First-principles data

Formula; Symmetry; Method; Result
W2Re2AlSi7; Imm2; DFT-r2SCAN; "calculated density 10.02 g/cm³; ΔE vs. competing phases 53 meV atom⁻¹; cohesive energy 5.94 eV atom⁻¹; electronic DOS g(E_F) 0.22 per eV per atom"
Be4PoTe3; Pmn2_1; r2SCAN+rVV10; calculated energy band gap 2.28 eV